ZrVC in I-42d / PET-MAD-S 1.6 (machine-learned potential) / V/N 13.9 A^3/atom
tetragonal NaAgZnSiTe4 in I-4 / r²SCAN / V/N 31.4 A^3/atom
trigonal PGaSO6 in P312 / r2SCAN+D3(BJ) / formation energy per atom -0.98 eV atom⁻¹
trigonal HfNb2Mo3N6 in P312 / MACE-MPA-0 (machine-learned potential) / formation energy per atom -0.72 eV atom⁻¹
CrO2 in Pa-3 / r2SCAN+rVV10 / net magnetic moment μ 0.67 Bohr magnetons per atom [measured: CrO2 (rutile, P42/mnm): saturation moment per atom = 0.69 μB]
W2SiP in P4mm / PET-OMat-S (machine-learned potential) / V/N 14.1 A^3/atom
trigonal TiNbSiC in P-3m1 / r²SCAN / V/N 13.4 A^3/atom
tetragonal ScRu2P2 in I4/mmm / r2SCAN-L / density of states N(E) averaged over approximately EF ± 0.2 eV 0.403 states/eV per atom
tetragonal Hf2GaSb3 in P-4m2, at 3 gigapascals / PBEsol / V/N 20.9 A^3/atom
hexagonal LiSr2AgSb2 in P-6m2 / PBEsol / frequency of the lowest Γ-point optical mode (negative values denote imaginary frequencies) 29.95 cm-1
cubic TiV4W in F-43m / MACE-MPA-0 (machine-learned potential) / frequency of the lowest Γ-point optical mode (negative values denote imaginary frequencies) 99.46 cm-1
montroydite (mercury monoxide), -2% (001) biaxial strain / PBEsol+D3(BJ) (remark: doubtful: it relaxed to a cell whose proportions differ from the given one's by over 8%) / strain energy per atom 3.360 meV/atom / half-trace of the in-plane stress tensor (compression negative) -1.923 GPa
cubic LiTaOsPb in F-43m / PET-OMat-S (machine-learned potential) / isotropic aggregate VP 4.143 km/s / shear sound speed (polycrystalline) 2.116 km/s / θD^el 275.8 K
rhombohedral ordered MgS0.5Te0.5 in R3m, shear strain of +3% between the [1-100] and [0001] directions / PET-OMat-S (machine-learned potential) / strain energy per atom 0.967 meV/atom / shear component of the stress tensor 0.366 GPa
B19 MoRh in Pmma / LDA / density of states N(E) averaged over approximately EF ± 0.2 eV 0.741 states/eV per atom / Fermi-surface average of vF 5.239 10⁵ m/s
orthorhombic BaNiSO in Cmcm / r²SCAN / formation energy per atom -1.64 eV atom⁻¹